Computed values

double perovskite Ba2MgWO6 (Fm-3m) / r²SCAN+rVV10 / maximum acousto-optical figure of merit n⁶p²/(ρv³) for longitudinal sound waves 0.42 10⁻¹⁵ s³/kg / largest Brillouin scattering figure of merit n⁷p²/ρv 27.0 10⁻⁹ m² s/kg / orientation-averaged dn/dp 2.19 10⁻³ per GPa / highest photoelastic stress coefficient 1.31 per TPa
AgO4P (C2/c) / r²SCAN+rVV10 / maximum acousto-optical figure of merit n⁶p²/(ρv³) for longitudinal sound waves 32.08 10⁻¹⁵ s³/kg / largest Brillouin scattering figure of merit n⁷p²/ρv 812 10⁻⁹ m² s/kg / orientation-averaged dn/dp 11.33 10⁻³ per GPa / highest photoelastic stress coefficient 160.52 per TPa
Nb2O6Sn (C2/c) / r²SCAN+rVV10 / maximum acousto-optical figure of merit n⁶p²/(ρv³) for longitudinal sound waves 9.43 10⁻¹⁵ s³/kg / largest Brillouin scattering figure of merit n⁷p²/ρv 781 10⁻⁹ m² s/kg / orientation-averaged dn/dp 9.42 10⁻³ per GPa / highest photoelastic stress coefficient 13.6 per TPa
BaZr(AsO4)2 (C2/m) / r²SCAN+rVV10 / maximum acousto-optical figure of merit n⁶p²/(ρv³) for longitudinal sound waves 9.87 10⁻¹⁵ s³/kg / largest Brillouin scattering figure of merit n⁷p²/ρv 185 10⁻⁹ m² s/kg / orientation-averaged dn/dp 10.74 10⁻³ per GPa / highest photoelastic stress coefficient 11.18 per TPa
Mg3Se2Te (Cc) / r²SCAN+rVV10 / maximum acousto-optical figure of merit n⁶p²/(ρv³) for longitudinal sound waves 0.50 10⁻¹⁵ s³/kg / largest Brillouin scattering figure of merit n⁷p²/ρv 18.9 10⁻⁹ m² s/kg / orientation-averaged dn/dp 2.04 10⁻³ per GPa / highest photoelastic stress coefficient 13.03 per TPa
HfO2 (P4_2/nmc) / r²SCAN+rVV10 / maximum acousto-optical figure of merit n⁶p²/(ρv³) for longitudinal sound waves 1.20 10⁻¹⁵ s³/kg / largest Brillouin scattering figure of merit n⁷p²/ρv 69.0 10⁻⁹ m² s/kg / orientation-averaged dn/dp 1.14 10⁻³ per GPa / highest photoelastic stress coefficient 3.89 per TPa
anorthite (Al2CaO8Si2) (P-1) / r²SCAN+rVV10 / maximum acousto-optical figure of merit n⁶p²/(ρv³) for longitudinal sound waves 0.62 10⁻¹⁵ s³/kg / largest Brillouin scattering figure of merit n⁷p²/ρv 41.2 10⁻⁹ m² s/kg / orientation-averaged dn/dp 2.75 10⁻³ per GPa / highest photoelastic stress coefficient 3.24 per TPa
B3 MgS / r²SCAN+rVV10 / maximum acousto-optical figure of merit n⁶p²/(ρv³) for longitudinal sound waves 0.23 10⁻¹⁵ s³/kg / largest Brillouin scattering figure of merit n⁷p²/ρv 20.4 10⁻⁹ m² s/kg / orientation-averaged dn/dp 1.61 10⁻³ per GPa / highest photoelastic stress coefficient 5.80 per TPa